compound  system  functional  remark  optical permittivity along a  optical permittivity along b  optical permittivity along c
8-formula-unit SrTiO3 perovskite supercell with 4 Ca substituted for Sr  single SQS, (110) film under +2% biaxial strain, space group P1, pseudocubic axes a ≤ b  PBEsol on r2SCAN+rVV10 geometries  this method missed its lab check; for one orientation of the dopants  5.97  5.47  5.80
Ruddlesden-Popper-type Ca3Hf2O7  (001) film at -2% biaxial strain, space group Cmc21, the ideal Ruddlesden-Popper cell's axes a ≤ b  PBEsol on r2SCAN+rVV10 geometries  this method missed its lab check  4.23  4.23  4.18
rutile TiO2/ZrO2 (110) superlattice  1 and 1 cation planes in turn, stress-free, space group Pc, the ideal rutile cell's axes a ≤ b  PBEsol on r2SCAN+rVV10 geometries  this method missed its lab check  5.60  5.60  6.41
rutile TiO2 with 1 La for Ti and 1 Ta for Ti in 8 formula units  lowest arrangement found, stress-free, space group P1, the ideal rutile cell's axes a ≤ b  DFT (LDA)  the same calculation in PBEsol on the r2SCAN+rVV10 structure missed its lab check; the rutile cell is partly reconstructed  5.46  5.52  6.68
rutile TiO2/ZrO2 (110) superlattice  period of 1 + 3 cation planes, relaxed to zero stress, space group Pm, axes a ≤ b referred to the ideal rutile cell  DFT-PBEsol  the same calculation in PBEsol on the r2SCAN+rVV10 structure missed its lab check  5.21  5.21  5.75
anatase TiO2 co-doped with 1 Mg substituting for Ti and 2 interstitial H per 8 formula units  lowest-energy configuration found, zero stress, space group P1, axes of the ideal anatase cell with a ≤ b  PBEsol on r2SCAN+rVV10 geometries  this method missed its lab check  6.27  6.26  5.44
8-formula-unit BaTiO3 perovskite supercell with 6 Zr substituted for Ti  one quasi-random cell, stress-free, space group Cmc21, pseudocubic axes a ≤ b ≤ c  DFT-PBEsol  the same calculation in PBEsol on the r2SCAN+rVV10 structure missed its lab check  5.21  5.21  5.02
Ruddlesden-Popper-type Sr2HfO4  Pbca, epitaxial (001) film, biaxial strain -2%, axes a ≤ b referred to the ideal Ruddlesden-Popper cell  DFT-PBEsol  the same calculation in PBEsol on the r2SCAN+rVV10 structure missed its lab check  4.10  4.10  4.10
Ruddlesden-Popper-type Sr3Zr2O7  (001) film at 0% biaxial strain, space group Cmc21, the ideal Ruddlesden-Popper cell's axes a ≤ b  DFT-PBEsol  the same calculation in PBEsol on the r2SCAN+rVV10 structure missed its lab check  4.38  4.38  4.32
TiO2 crystallized in the anatase phase  (101) film coherently strained by +2% in plane, C2/m, crystal frame of undistorted anatase  DFT-PBEsol  the same calculation in PBEsol on the r2SCAN+rVV10 structure missed its lab check  7.04  6.64  6.29
anatase cell of 8 TiO2 units with 1 of its titanium atoms replaced by tin  (101) film at -2% biaxial strain, space group Cm, the ideal anatase cell's axes  DFT (LDA)  the same calculation in PBEsol on the r2SCAN+rVV10 structure missed its lab check  6.22  6.50  5.86
(111)-oriented SrTiO3/CaHfO3 perovskite superlattice  1 and 1 cation planes in turn, stress-free, space group Pc, pseudocubic axes a ≤ b ≤ c  DFT-PBEsol  the same calculation in PBEsol on the r2SCAN+rVV10 structure missed its lab check  5.22  5.24  5.24
defective SrTiO3 in the perovskite structure with 1 O vacancy and 1 Ti-site Sr per 8 f.u.  zero-stress geometry in P1, lowest-energy atomic arrangement found, axes chosen so that apc ≤ bpc ≤ cpc  DFT (LDA)  the same calculation in PBEsol on the r2SCAN+rVV10 structure missed its lab check  5.45  5.47  5.47
anatase TiO2 co-doped with 1 Ga substituting for Ti and 1 interstitial Li per 16 formula units  lowest-energy configuration found, zero stress, space group C2, axes of the ideal anatase cell with a ≤ b  DFT-PBEsol  the same calculation in PBEsol on the r2SCAN+rVV10 structure missed its lab check  6.61  6.61  6.07
rutile TiO2 with 1 Al for Ti and 1 F for O in 8 formula units  lowest arrangement found, (101) film clamped to the lattice of IrO2, space group P1, the ideal rutile cell's axes  DFT (LDA)  the same calculation in PBEsol on the r2SCAN+rVV10 structure missed its lab check; for one orientation of the dopants  6.53  6.33  7.46
4-formula-unit SrTiO3 perovskite supercell with 1 Hf substituted for Ti  biaxially strained (001) film, ε = +1%, space group P1, pseudo-cubic frame with a ≤ b  PBEsol on r2SCAN+rVV10 geometries  this method missed its lab check; for one orientation of the dopants  5.44  5.44  5.51
rutile TiO2  (001) film strained 25% of the way to the lattice of SnO2, space group I212121, the ideal rutile cell's axes a ≤ b  DFT-PBEsol  the same calculation in PBEsol on the r2SCAN+rVV10 structure missed its lab check; its symmetry isn't settled  7.03  7.03  8.71
8-formula-unit SrTiO3 perovskite supercell with 4 Ca substituted for Sr  one quasi-random cell, (001) film clamped to the lattice of LaNiO3, space group Pm, pseudocubic axes a ≤ b  DFT-PBEsol  the same calculation in PBEsol on the r2SCAN+rVV10 structure missed its lab check; for one orientation of the dopants  6.12  6.14  5.56
perovskite modification of BaTiO3  Cm phase, (110) film biaxially strained by +2%, pseudocubic setting with a ≤ b  DFT-PBEsol  the same calculation in PBEsol on the r2SCAN+rVV10 structure missed its lab check  5.77  5.77  5.57
perovskite BaTiO3 with 1 Y for Ti and 1 F for O in 8 formula units  lowest arrangement found, stress-free, space group P1, pseudocubic axes a ≤ b ≤ c  DFT-PBEsol  the same calculation in PBEsol on the r2SCAN+rVV10 structure missed its lab check  5.43  5.37  5.24
rutile TiO2/ZrO2 (001) superlattice  2 and 1 cation planes in turn, stress-free, space group Cmcm, the ideal rutile cell's axes a ≤ b  DFT (LDA)  the same calculation in PBEsol on the r2SCAN+rVV10 structure missed its lab check; the rutile cell can't hold a distortion that may lower it  6.56  6.56  7.46
(001)-oriented SrTiO3/LaAlO3 perovskite superlattice  alternating 1 and 1 cation layers, zero stress, space group P4bm, pseudocubic axes with a ≤ b  DFT-PBEsol  the same calculation in PBEsol on the r2SCAN+rVV10 structure missed its lab check  5.41  5.41  5.25
perovskite-phase SrHfO3 with Y occupying 1 of the Hf sites and F occupying 1 of the O sites in 8 formula units  zero-stress geometry in P1, lowest-energy atomic arrangement found, axes chosen so that apc ≤ bpc ≤ cpc  DFT-PBEsol  the same calculation in PBEsol on the r2SCAN+rVV10 structure missed its lab check  4.25  4.33  4.33
8-formula-unit BaZrO3 perovskite supercell with 6 Ca substituted for Ba  single SQS cell, stress σ = 0, SG P42mc, pseudocubic setting with a ≤ b ≤ c  DFT-PBEsol  the same calculation in PBEsol on the r2SCAN+rVV10 structure missed its lab check  4.79  4.74  4.74
perovskite BaTiO3 with 2 Hf for Ti in 8 formula units  one quasi-random cell, stress-free, space group Cm, pseudocubic axes a ≤ b ≤ c  DFT-PBEsol  the same calculation in PBEsol on the r2SCAN+rVV10 structure missed its lab check  5.59  5.59  5.29
a (111) superlattice of perovskite SrTiO3 and CaTiO3  3 and 1 cation planes in turn, stress-free, space group P1, pseudocubic axes a ≤ b ≤ c  DFT (LDA)  the same calculation in PBEsol on the r2SCAN+rVV10 structure missed its lab check; its symmetry isn't settled  6.31  6.20  6.30
perovskite BaTiO3 with 1 Ti for Ba and 1 Ba vacancy in 8 formula units  lowest arrangement found, stress-free, space group Pm, pseudocubic axes a ≤ b ≤ c  DFT-PBEsol  the same calculation in PBEsol on the r2SCAN+rVV10 structure missed its lab check  5.72  5.74  4.97
rutile TiO2/SiO2 (001) superlattice  7/1 cation-plane stacking, stress-free, C2/m symmetry, parent rutile axes (a ≤ b)  DFT-PBEsol  the same calculation in PBEsol on the r2SCAN+rVV10 structure missed its lab check  6.67  6.67  8.01
Ge-doped rutile TiO2 (5 Ge replacing Ti in 8 formula units)  one quasi-random cell, stress-free, space group Immm, the ideal rutile cell's axes a ≤ b  DFT-PBEsol  the same calculation in PBEsol on the r2SCAN+rVV10 structure missed its lab check  5.36  5.36  6.16
TiO2 in the rutile structure with Ti partially replaced by Be and Ta (1 and 2, respectively, in 8 formula units)  energetically most favorable arrangement found, stress-free monoclinic cell (Cm), referred to ideal rutile axes with a ≤ b  DFT-PBEsol  the same calculation in PBEsol on the r2SCAN+rVV10 structure missed its lab check; the rutile cell is partly reconstructed  5.92  6.18  6.75
perovskite modification of LaErO3  relaxed to zero stress, Pnma symmetry, referred to the pseudocubic cell with a ≤ b ≤ c  PBEsol on r2SCAN+rVV10 geometries  this method missed its lab check  4.74  4.74  4.51
perovskite modification of SrTiO3  (111) film clamped to the lattice of SrIrO3, space group Cc, pseudocubic axes a ≤ b ≤ c  PBEsol on r2SCAN+rVV10 geometries  this method missed its lab check  6.07  6.11  6.11